InCu2 [C2/c, no. 15], (010) in-plane biaxial strain of +2.4% by HSE12s -> calculated band gap 0.00 eV
aluminum niobate [P2/c, no. 13] by HSE06 (remark: doubtful: it includes the strain energy of another functional's geometry) -> formation energy -2.97 eV/atom
Ba2N2Br [C2/c] by PBEsol+D3(BJ) -> density of states within about 0.2 eV of the Fermi level 0.479 states/eV per atom
InNb5 [P4/mmm, no. 123] by optB88-vdW -> lowest optical phonon at the zone centre (negative if imaginary) 82.58 cm⁻¹
GaIn3As4 [P3m1, no. 156] by PET-OMat-S (machine-learned potential) -> mean lattice thermal conductivity at 300 K 12.49 W/(m K), lattice thermal conductivity across the c axis at 300 K 12.98 W/(m K), lattice thermal conductivity along the c axis at 300 K 11.51 W/(m K), mean lattice thermal conductivity at 300 K with a single isotope of each element 12.53 W/(m K); vs measured: Ga0.25In0.75As (alloy, F-43m): thermal conductivity = 0.08 W/(cm K) (polycrystal, 300 K)
pyrite-type GeN2, (001) in-plane biaxial strain of +0.5% by r²SCAN+D3(BJ) -> lowest optical phonon at the zone centre (negative if imaginary) 225.9 cm⁻¹, mean electronic relative permittivity 6.686, long-wavelength refractive index (mean over directions) 2.586
Al3RhIr2Mg3 [P-62m, no. 189] by PBEsol -> calculated band gap 0.00 eV
AlNi3Ti2 [P4/mmm, no. 123], lattice parameters set to Ti2Ru3Al values by HISS -> density of states within about 0.2 eV of the Fermi level 0.504 states/eV per atom
YTeH [P6_3/mmc, no. 194] by r2SCAN -> hole mass (harmonic mean over directions) 0.259 m_e
Mg6Se5S [P-62m, no. 189] by r²SCAN+D4 -> mean electronic relative permittivity 5.665, long-wavelength refractive index (mean over directions) 2.380, birefringence (extraordinary less ordinary index) -0.002
Pt3Se2 [R32, no. 155] by WC -> density of states within about 0.2 eV of the Fermi level 0.401 states/eV per atom
Ga5N3PAs [Imm2, no. 44] by PET-OMAD-S (machine-learned potential) -> volume 14.8 Å³/atom
PbCd5SSe5 [R3, no. 146], lattice parameters set to Cd5HgSSe5 values by r2SCAN (remark: doubtful: a control may not isolate what it is meant to, or may not be quite as described; without LO-TO splitting) -> highest zone-center phonon frequency 271 cm-1
IrAlLi2O4 [P2/m, no. 10], +2% (100) biaxial strain, out-of-plane dimension fixed by r2SCAN (remark: without LO-TO splitting) -> highest zone-center phonon frequency 604 cm-1
Si7C [P-4m2, no. 115], (110) in-plane biaxial strain of -2.4% by GFN1-xTB (tight binding) -> density of states within about 0.2 eV of the Fermi level 0.035 states/eV per atom, energy relative to the unstrained cell 10.62 meV/atom, mean in-plane stress, positive in tension -3.817 GPa
Ta2Te [P4/nmm, no. 129] by r²SCAN+D3(BJ) (remark: without LO-TO splitting) -> highest zone-center phonon frequency 185 cm-1
Zn3Mg2Se4Te [R3m, no. 160], uniaxial strain ∥ [1-100]: -1.2% by SevenNet-l3i5 (machine-learned potential) -> energy relative to the unstrained cell 0.574 meV/atom, uniaxial stress, positive in tension -0.573 GPa
InAgLiCl3 [Imm2, no. 44] by PBEsol (remark: doubtful: the cell and its end members may not have kept one structure) -> energy of mixing from Li2InCl3 and Ag2InCl3 in the Immm structure 4.299 meV/atom
PbSnHgMgP4 [I-4, no. 82] by PBEsol -> bulk modulus 59 GPa
CdZn3Be2Se2Te4 [C2, no. 5], uniaxial strain ∥ [100]: +2% by PBEsol -> volume 25.0 Å³/atom
stannite CoCu2GeSe4 by PBEsol+DMFT -> largest lasting moment of a d shell in the paramagnet 2.732 μB, largest instantaneous moment of a d shell 2.806 μB
Ni2TiZrGe4 [P4mm, no. 99], under 15 GPa by r2SCAN -> volume 14.0 Å³/atom
Ge4AsP3 [I4mm, no. 107], under 3 GPa by r2SCAN -> lowest optical phonon at the zone centre (negative if imaginary) 79.74 cm⁻¹
Al3InP4 [P3m1, no. 156], +2.25% [0001]/[1-100] shear strain by PET-MAD-S 1.6 (machine-learned potential) -> energy relative to the unstrained cell 1.255 meV/atom, shear stress 0.797 GPa
V3CrB8 [P6/mmm] by HSE06 -> density of states within about 0.4 eV of the Fermi level 0.240 states/eV per atom, spin polarisation near the Fermi level 7.76 %, largest spin moment on one atom 2.572 μB, energy of mixing from VB2 and CrB2 in the P6/mmm structure 5.357 meV/atom
Cu2Au3 [C2/m, no. 12] by OFR2 -> formation energy -0.02 eV/atom
fluorite-type In2Pt, +3% [110]/[001] shear strain by HSE06 -> density of states within about 0.2 eV of the Fermi level 0.332 states/eV per atom, mean Fermi velocity 13.09 10⁵ m/s, energy relative to the unstrained cell 2.828 meV/atom, shear stress 1.364 GPa
Ga2Mg3O6 [R3m, no. 160] by PBEsol -> mean electron effective mass 0.28 m_e
TlLiCl2 [Cmcm, no. 63], lattice parameters set to LiTlBr2 values by HSE06 -> calculated smallest direct gap 4.727 eV
LaFeNiSi2 [I-4m2] by MACE-MPA-0 (machine-learned potential) -> bulk modulus 106 GPa
IrCuK2H6 [P-3m1, no. 164], (0001) in-plane biaxial strain of +0.5% by vdW-DF-cx (remark: without LO-TO splitting) -> highest zone-center phonon frequency 1933 cm-1
SrCd5O6 [C2/m] by r2SCAN -> highest zone-centre vibration of the computed cell 468.9 cm⁻¹